Simulation summary

LaAlZrO5 (No. 38), at 6 GPa; DFT (r2SCAN); lattice constant a 12.11 Å; lattice constant b 3.853 Å; lattice constant c 10.07 Å; density 4.765 g/cm³; mean distance to the nearest neighbour 1.913 Å; mean distance from the La site to its 6 nearest neighbours 2.398 Å
Bi2ScAlO6 (No. 123), at 10 GPa; DFT-PBEsol; lattice constant a 5.379 Å; lattice constant c 3.869 Å; density 8.692 g/cm³; mean distance to the nearest neighbour 2.023 Å